We ran PBEsol0 on tetragonal Cu$_{2}$HgBr$_{4}$ in I$\bar{4}$2m and found that its calculated direct band gap is 1.668 eV.
We ran DFT (PBEsol) on monoclinic NbVO$_{5}$ in Cm (biaxially strained by +3% in the (001) plane, cell otherwise fixed) and found that its calculated direct band gap is 1.822 eV.
When orthorhombic Sn$_{5}$GeSi$_{4}$ in Imm2 ((001) biaxial strain, ε = -3%) is calculated with HSE06@PBE, the calculated direct band gap is 1.410 eV.
When trigonal CdZnTe$_{2}$ in P3m1 is calculated with mBJ, the calculated direct band gap is 1.781 eV.
We ran AM05 on orthorhombic MgSnV$_{2}$O$_{8}$ in Amm2 and found that its calculated direct band gap is 0.888 eV.
We ran PBE0@PBE on monoclinic GeSiN$_{2}$O in Cc and found that its calculated direct band gap is 5.956 eV.
We ran DFT (PBEsol) on tetragonal zinc chromite in I4$_{1}$/amd and found that its calculated direct band gap is 1.222 eV.
When rhombohedral GaBP$_{2}$ in R3m is calculated with SCAN, the calculated direct band gap is 1.503 eV.
As measured, ZnSe (P63mc) has a band gap of 2.83 eV (wurtzite, 300 K). We ran PBE0@PBE on wurtzite ZnSe in P63mc and found that its calculated direct band gap is 3.124 eV.
When tetragonal SnSrHf$_{2}$O$_{6}$ in P4/mmm (at 12 GPa) is calculated with HSE06 hybrid DFT, the calculated direct band gap is 4.134 eV.
When a nanosheet of In$_{3}$Se$_{2}$S is calculated with optB86b-vdW, the calculated direct band gap is 1.633 eV.
When monoclinic Ta$_{3}$VO$_{10}$ in Pm ((001) biaxial strain, ε = -1.5%) is calculated with DFT (PBEsol), the calculated direct band gap is 1.696 eV.
Measurements on unstrained SiC (3C, F-43m) find a smallest direct gap of 6.0 eV (298 K). We ran HSE06@PBE on 14H-SiC in P3m1 (-3.6% biaxial strain in the (0001) plane, other dimensions held) and found that its calculated direct band gap is 3.924 eV.
When hexagonal AlBN$_{2}$ in P$\bar{6}$m2 (at 3 GPa) is calculated with HSE06 hybrid DFT, the calculated direct band gap is 3.365 eV.
When orthorhombic ScInAlGaN$_{4}$ in Imma (biaxially strained by +1.6% in the (010) plane, cell otherwise fixed) is calculated with LDA (VWN), the calculated direct band gap is 1.900 eV.
When monoclinic In$_{2}$Hf$_{2}$O$_{7}$ in C2/m (fixed In$_{2}$Ge$_{2}$O$_{7}$ cell) is calculated with HSE06@PBE, the calculated direct band gap is 3.830 eV.